DFT results

At the r2SCAN+rVV10 level, La4Sb2N2Se [C2/m] shows a quadrupole coupling size (N) of 0.539 MHz, a highest NQR line (N) of 0.453 MHz, a field gradient Vzz (Se) of -2.23 ×10²¹ V/m² and a field gradient's asymmetry (Se) of 0.97.